- monoclinic HfO2 (P21/c), As on O's site, charge +1, on the O site with 3 Hf at 2.04 to 2.14 Å, atom: Hf with 6 O at 2.08 to 2.23 Å and 1 As at 2.50 Å, 2.4 Å from the defect: r2SCAN ΔSCF (remark: such values missed their lab check, which had only other elements; the frozen core may make Hf's shifts 10 to 20% too large; less sure, as charge may have moved towards the hole) Hf 4f core-level binding energy shift from the defect-free crystal -0.34 eV, ΔEB(Hf 4f) due to final-state effects (vs. the pristine host) -0.32 eV